Computed values

With r2SCAN meta-GGA, we obtain for YAu6Al [C2/m] an electrons per atom (filled shells, Y 4d) of 2.3, a band centre from the Fermi level (filled shells, Y 4d) of -3.36 eV, an electrons per atom (filled shells, Au 5d) of 9.7, a band centre from the Fermi level (filled shells, Au 5d) of -4.82 eV, an electrons per atom (filled shells, Al 3p) of 2.5 and a band centre from the Fermi level (filled shells, Al 3p) of -4.27 eV.